Calculated properties

compound  system  theory  remark  result
HF2⁻-mediated Si–O bond scission in the SiO2 model cluster SiF3-OSiH3 in water  associative pathway, 2 additional explicit waters, etchant concentration 1 mol/L  LC-ωPBE-D3(BJ)/SMD//B3LYP-D4  this method missed its lab check; rough, as its top isn't a saddle  activation free energy at 25 °C (largest rise from the reactants or any earlier minimum) 30.8 kJ mol⁻¹; log₁₀(k_TST/s⁻¹) per bond (25 °C, [etchant] = 1 M) 7.4
the aqueous cleavage of the Si-F bond of Si(SiH3)3-F (a cluster model of silicon after a halogen's etch) by water  no further explicit waters, etchant at 1 mol/L, direct path with no adduct  DLPNO-CCSD(T)/CBS//B3LYP-D4 plus ωB97M-V/SMD solvation  this method missed its lab check  activation free energy at 25 °C (largest rise from the reactants or any earlier minimum) 140.7 kJ mol⁻¹; log10 k (Eyring, per bond, k in s⁻¹, 25 °C, pure water) -11.8